At the r²SCAN+rVV10 level, a neutral Te vacancy (VTe) (site 1 of 5) in Mo3Se3Te5Ti [P1] (24-atom supercell, referenced to the pure elements) shows a formation energy of 3.0 eV.

At the PBEsol level, a neutral Ca vacancy (VCa) (12-fold site) in As4Ca3Cu2Mn2 [P-3m1] (33-atom supercell, referenced to the pure elements) shows a formation energy of 3.5 eV.

At the r2SCAN level, a neutral Cr vacancy (VCr) in Cr4ScTa [F-43m] (24-atom supercell, referenced to the pure elements) shows a formation energy of 3.5 eV.

According to PBEsol, the neutral F interstitial (F_i) in CdMg3O6Zn2 [C222] (24-atom supercell, referenced to the pure elements) has a formation energy of -0.2 eV.

At the r2SCAN level, a neutral Re-on-S antisite (site 4 of 4) in W2VReS8 [Imm2] (24-atom cell, from the pure elements) (remark: doubtful: it includes the strain energy of another functional's geometry) shows a formation energy of 5.7 eV.

According to r2SCAN, a neutral Sb antisite on the In site (SbIn) (site 2 of 3) in As5In6Sb [C2] (36-atom supercell, referenced to the pure elements) (remark: doubtful) has a formation energy of 1.9 eV.

At the PBEsol level, a neutral In self-interstitial (In_i) in Au6InMg [P-6m2] (24-atom supercell, referenced to the pure elements) (remark: doubtful) shows a formation energy of 2.3 eV.

At the HSE06 level, a neutral C vacancy in Nb4AuSiC2 [P-6m2] (32-atom cell, from the pure elements) (remark: doubtful: it includes the strain energy of another functional's geometry) shows a formation energy of 2.8 eV.

At the WC level, a neutral S self-interstitial (S_i) in CdS5SeZn5 [Cm] (36-atom supercell, referenced to the pure elements) (remark: doubtful: it includes the strain energy of another functional's geometry) shows a formation energy of 1.5 eV.

At the HSE06 level, a neutral P vacancy (VP) (site 1 of 3) in As5In8P3 [R3m] (48-atom supercell, referenced to the pure elements) (remark: doubtful: it includes the strain energy of another functional's geometry) shows a formation energy of 3.0 eV.

According to HSE06, a neutral Ta vacancy (VTa) in C5Ta2Ti2W [R-3m] (40-atom supercell, referenced to the pure elements) (remark: doubtful: it includes the strain energy of another functional's geometry) has a formation energy of 5.4 eV.

According to MS-PBEl, a neutral In vacancy (VIn) (site 4 of 7) in AsGaIn7P7 [Pm] (32-atom supercell, referenced to the pure elements) (remark: doubtful: it includes the strain energy of another functional's geometry) has a formation energy of 3.6 eV.